{"formula": "α-CsSO2F", "sg": "Pnma", "xc": "r2SCAN", "D_calc [g/cm³]": 3.40, "energy relative to competing phases [meV atom⁻¹]": 53, "cohesive energy of the solid [eV per atom]": 3.96}
{"formula": "AlZnSbTe", "sg": "R3m", "xc": "r2SCAN", "D_calc [g/cm³]": 4.88, "energy relative to competing phases [meV atom⁻¹]": 9, "cohesive energy of the solid [eV per atom]": 2.88}
{"formula": "HgAsP", "sg": "I2₁2₁2₁", "xc": "r2SCAN", "D_calc [g/cm³]": 7.00, "energy relative to competing phases [meV atom⁻¹]": 48, "cohesive energy of the solid [eV per atom]": 2.19, "DOS at EF [per eV per atom]": 0.09}
{"formula": "HfV2O6", "sg": "Pbcn", "xc": "r2SCAN+U", "D_calc [g/cm³]": 6.81, "energy relative to competing phases [meV atom⁻¹]": 18}
{"formula": "Pb₂Na₂Ge₂O₇", "sg": "P3̄", "xc": "r2SCAN", "D_calc [g/cm³]": 6.01, "energy relative to competing phases [meV atom⁻¹]": -2, "cohesive energy of the solid [eV per atom]": 4.45}
{"formula": "beta-MnS", "sg": "F4̄3m", "experimental value": "density 3.3 g/cm³ (β); MnS (Fm-3m): cohesive energy 773 kJ/mol, or 4.01 eV per atom (heats of formation)", "xc": "r2SCAN+rVV10", "D_calc [g/cm³]": 3.45, "energy relative to competing phases [meV atom⁻¹]": -66, "cohesive energy of the solid [eV per atom]": 4.37}
{"formula": "V₅P₂N", "sg": "Pbam", "xc": "LDA", "D_calc [g/cm³]": 6.25, "energy relative to competing phases [meV atom⁻¹]": 4, "DOS at EF [per eV per atom]": 0.48}
{"formula": "GaCa₂SbN₄", "sg": "Pmn2₁", "xc": "r2SCAN", "D_calc [g/cm³]": 4.45, "energy relative to competing phases [meV atom⁻¹]": 132, "cohesive energy of the solid [eV per atom]": 4.17}